First-principles data

ruthenium tetroxide (space group C2/c), biaxially strained by +1.5% in the (100) plane; r2SCAN; conduction-band effective mass 2.44 m₀
Sc<sub>4</sub>N<sub>3</sub>F<sub>3</sub> (space group C2); PBE; conduction-band effective mass 1.86 m₀
Pb<sub>3</sub>ZrTi<sub>2</sub>O<sub>9</sub> (space group P4mm); optB88-vdW; conduction-band effective mass 0.84 m₀
Ca<sub>2</sub>TiSiO<sub>6</sub> (space group P4/mmm), +1% uniaxial deformation along [110]; LAK (remark: doubtful); conduction-band effective mass 0.64 m₀
NaZnHBr<sub>2</sub> (space group Pmmm), at 5 gigapascals; PBE; conduction-band effective mass 0.63 m₀
cubic cesium lead bromide, under +1.5% shear between [001] and [110]; PBE; conduction-band effective mass 0.23 m₀
WMoSe4 (space group P-6m2); LDA; conduction-band effective mass 0.52 m₀
In<sub>2</sub>GaAlS<sub>6</sub> (space group Cm); r2SCAN; conduction-band effective mass 0.19 m₀
In<sub>6</sub>Ga<sub>2</sub>Se<sub>5</sub>S<sub>3</sub> (space group Pm), (001) plane strained biaxially by -2.4%, remaining dimensions unchanged; LDA; conduction-band effective mass 0.11 m₀
Mg<sub>2</sub>ZrTiO<sub>6</sub> (space group Fm-3m); PBE; conduction-band effective mass 0.27 m₀
cubic rubidium hexafluorosilicate; PBE; conduction-band effective mass 0.55 m₀
ordered GaP<sub>0.8</sub>As<sub>0.2</sub> (space group I-4m2); WC (remark: doubtful); conduction-band effective mass 0.15 m₀